r²SCAN predicts that Cd5SSeTe3 (R3m) (+1.6% uniaxial deformation along [0001]) has an energy relative to the unstrained structure of 1.439 meV/atom and a stress along the uniaxial loading direction (positive for tension) of 0.911 GPa.
r²SCAN predicts that Sn3Ge8Pb (P3m1) (-2.25% biaxial strain in the (11-20) plane, other dimensions held) has an energy relative to the unstrained structure of 12.98 meV/atom and an average in-plane stress (tensile positive) of -3.563 GPa.
MACE-MPA-0 (machine-learned potential) predicts that NaLiCdO2 (P3m1) (-3% biaxial strain in the (11-20) plane) has an energy relative to the unstrained structure of 9.024 meV/atom and an average in-plane stress (tensile positive) of -3.879 GPa.
PET-OMat-S (machine-learned potential) predicts that Zn4SSeTe2 (Cm) (+3% uniaxial deformation along [010]) has an energy relative to the unstrained structure of 4.354 meV/atom and a stress along the uniaxial loading direction (positive for tension) of 1.812 GPa.